When B₅AlN₄P₂ (R3) (-1% equibiaxial strain in (0001)) is calculated with GFN1-xTB (tight binding), the hole mass (harmonic mean over directions) is 0.628 m_e, the energy relative to the unstrained cell is 2.936 meV/atom and the mean in-plane stress, positive in tension is -5.201 GPa.